Q: What does HSE give for BiCdCa2Sb (#36)?
A: The calculated energy band gap is 0.57 eV.

Task: estimate the r²SCAN result for Sn2RhBa (#63).
Answer: electron occupation of the 5p subshell per tin atom 2.9 and occupied Sn 5p band center relative to the Fermi level -2.66 eV